Computed values

formula; space group; case; method; result
trigonal CGe2Si2Ta; P3m1, no. 156; -; PBE; D(E) averaged from about 0.2 eV below to about 0.2 eV above EF 0.342 states/eV per atom
zinc-blende NNb; -; -; r²SCAN+SOC; "D(E) averaged from about 0.2 eV below to about 0.2 eV above EF 0.656 states/eV per atom; average band velocity magnitude at EF 3.801 10⁵ m/s"
SrCaRu2O6; I-42m; +2% uniaxial strain along [100]; r2SCAN; "D(E) averaged from about 0.2 eV below to about 0.2 eV above EF 0.755 states/eV per atom; E_strain 1.908 meV atom⁻¹; axial stress under uniaxial loading (tensile positive) 2.873 GPa"
La3ScN; Pm-3m; -; r2SCAN; D(E) averaged from about 0.2 eV below to about 0.2 eV above EF 0.994 states/eV per atom
NbVNi6; C2/m; +2% uniaxial strain along [001], other dimensions held; PBE; D(E) averaged from about 0.2 eV below to about 0.2 eV above EF 0.545 states/eV per atom
tetragonal Ag2Cu2FP; P4mm, no. 99; at a pressure of 5 GPa; PBE+rVV10L; D(E) averaged from about 0.2 eV below to about 0.2 eV above EF 0.214 states/eV per atom
orthorhombic CoFe2Pd; Pmmm, no. 47; -; r2SCAN; "D(E) averaged from about 0.2 eV below to about 0.2 eV above EF 0.775 states/eV per atom; average band velocity magnitude at EF 3.565 10⁵ m/s; spin polarization near the Fermi level -69.41 %; maximum site-projected spin moment 3.046 Bohr magnetons"
orthorhombic AgMo; Pmma, no. 51; -; PBE; "D(E) averaged from about 0.2 eV below to about 0.2 eV above EF 0.821 states/eV per atom; average band velocity magnitude at EF 3.866 10⁵ m/s"